DFT results

Task: estimate the RPBE at r²SCAN's lattice result for Al on Y's site next to N on O's site in cubic Y2O3 in Ia-3 (charge 0, C1 symmetry, local vibrational mode: the highest of 2) (remark: its lab check passed, but had no case like this; may lie within the host's longitudinal optical band).
Answer: vibrational frequency in the harmonic approximation 632 1/cm

Q: What does GGA-PBEsol give for the band of the antisymmetric N-C stretch of CH3 bonded to N (mixed with the rock of CH3 bonded to N; one mode per cell) at the reacting site after the step Si-H* + Mo(NtBu)2(NMe2)2 → Si-Mo(NtBu)2(NMe2)* + HNMe2 on Si(100)-(2×1):H with one H bonded to each Si of every dimer (cell area 1.2 nm²) (remark: the product may have lower forms)?
A: The vibrational frequency in the harmonic approximation is 1167 1/cm.

Q: What does r²SCAN+rVV10 give for the band of the bend of OH bonded to Si (mixed with the Si-O stretch of OH bonded to Si; motion of the slab's own bonds; the lower in wavenumber of 2 such; 2 modes per cell) at the reacting site after the step O-SiMe3* + AlCl3 → O-AlCl2* + SiMe3Cl (earlier: SiMe3(NMe2) binds at O-H and loses NMe2 as HNMe2) on hydroxylated α-cristobalite SiO$_2$(101) (single silanols, 4.9 OH/nm²) (cell area 1.6 nm²) (remark: such values missed their lab check in r2SCAN+rVV10; the product may have lower forms)?
A: The harmonic freq. (intensity-weighted avg.) is 877 1/cm.

Q: What does rev-vdW-DF2 give for the band of the bend of CH bonded to two C and Ru (mixed with the C-C stretch of CH bonded to two C and Ru; the 4th highest in wavenumber of 6 such; 2 modes per cell) at the reacting site after the step RuCp2 → C10H9Ru* + H* (RuCp2 dissociates at a C-H bond of a ring) on bare Ru(0001) (1.0 nm² cell) (remark: such values missed their lab check in r2SCAN+rVV10; the product may have lower forms)?
A: The harmonic freq. (intensity-weighted avg.) is 986 1/cm.

Q: What does r²SCAN+rVV10 give for the band of the bend of OH bonded to two Ga (one mode per cell) at the reacting site after the step O-GaMe2* + H2O → O-GaMe(OH)* + CH4 (earlier: GaMe3 binds at O-H and loses Me as CH4) on amorphous InGaZnO4 with 6.9 OH per nm² (1.2 nm² cell) (remark: such values missed their lab check in r2SCAN+rVV10; one small patch, and a learned potential made the glass; the product may have lower forms)?
A: The vibrational frequency in the harmonic approximation is 918 1/cm.

Q: What does r²SCAN+rVV10 give for the band of the antisymmetric Si-N stretch of NH bonded to two Si (one mode per cell) at the reacting site after the step Mo(CO)6 → Mo(CO)5* + CO on NH$_2$/NH-terminated β-Si$_3$N$_4$(0001) (6.0 NH$_2$ nm⁻², 6.0 NH nm⁻²) (cell area 1.5 nm²) (remark: such values missed their lab check in r2SCAN+rVV10; the product may have lower forms; less sure, as it couples to atoms that were held)?
A: The vibrational frequency in the harmonic approximation is 932 1/cm.

Task: estimate the r²SCAN+rVV10 result for the band of the C-H stretch of CH3 bonded to N (mixed with the antisymmetric C-H stretch of CH3 bonded to N; the 2nd highest in wavenumber of 3 such; one mode per cell) at the reacting site after the step O-H* + Hf(NMe2)4 → O-Hf(NMe2)3* + HNMe2 on AlN(10-10), with one OH on each top Al and one H on each top N (0.9 nm² cell) (remark: noisy force constants; the product may have lower forms).
Answer: vibrational frequency in the harmonic approximation 2952 1/cm, 0→1 transition wavenumber (Morse oscillator estimate) 2822 1/cm and harmonic frequency with H replaced by D 2179 1/cm

Task: estimate the GGA-PBEsol result for the band of the symmetric C-H stretch of CH3 bonded to N (the higher in wavenumber of 2 such; 2 modes per cell) at the reacting site after the step Hf(NEtMe)4 → Hf(NEtMe)3* + NEtMe* on bare Ge(100), with buckled dimers (p(2×2)) (1.3 nm² cell) (remark: another conformer than in r2SCAN+rVV10; the product may have lower forms).
Answer: harmonic freq. (intensity-weighted avg.) 2889 1/cm